DFT results

DFT-r2SCAN gives diffusion of the Si self-interstitial along the coincidence interface of B20 CoSi(001) with Ti(0001) (6:15 surface unit cells, twist angle 0°, in-plane strain in Ti of 3.4% and -0.5%) (remark: this method missed its lab check; an idealized interface; metastable, as the host can rebuild around the defect; the host has moments that may be an artifact; not relaxed in its magnetic state; the defect's lowest form includes an antisite, and might come apart; r2SCAN probably overstates its magnetism; the interface was relaxed in a higher electronic state) a defect segregation energy with respect to bulk CoSi (negative = bound) of -5.92 eV.